Ni<sub>3</sub>O<sub>4</sub> (Cmmm, no. 65) / DFT (r2SCAN) / maximum local moment m<sub>max</sub>: 1.58 Bohr magnetons / μ_0M_s: 0.00 T / energy gain of the FM state over the most stable alternative spin configuration: -171 meV per magnetic atom
CoNiPt<sub>2</sub>(102) surface (P4/mmm, no. 123) / RPBE / C adsorption energy (RPBE): 2.332 eV / CH<sub>3</sub> adsorption energy (RPBE): 0.77 eV / RPBE-calculated ΔE<sub>ads</sub>(C) − ΔE<sub>ads</sub>(CH<sub>3</sub>): 1.56 eV